Computed values

We ran HSE06 on Br on O's site in HfO2 [P42/nmc] (remark: this charge state isn't settled) and found that its distance from the Br atom to its nearest neighbour, O (charge +7) is 1.71 Å and its displacement of the Br atom from the lattice site (charge +7) is 0.32 Å.